HSE12 predicts that hexagonal CCr₅Ge₃ (space group P6₃/mcm) has a density of states within about 0.4 eV of the Fermi energy of 0.196 states/eV per atom, a spin polarization ratio near the Fermi energy of 16.89 % and a largest on-site spin moment of 3.644 μ_B.